Calculated properties

At the PET-OMAD-S (machine-learned potential) level, scandium zinc silicide (Sc6Zn5Si) (space group No. 65) (remark: without LO-TO splitting) shows a highest-frequency Γ mode without LO–TO splitting of 306 cm^-1.

At the DFT (PBEsol) level, intermetallic Mn4CuAl5 (space group No. 123) (remark: without LO-TO splitting) shows a highest-frequency Γ mode without LO–TO splitting of 351 cm^-1.

At the PET-MAD-S 1.6 (machine-learned potential) level, Cu2Ca2PAs (space group No. 187) (remark: without LO-TO splitting) shows a highest-frequency Γ mode without LO–TO splitting of 259 cm^-1.

At the DFT (PBEsol) level, intermetallic TiCoNi4Al4 (space group No. 8) (remark: without LO-TO splitting) shows a highest-frequency Γ mode without LO–TO splitting of 355 cm^-1.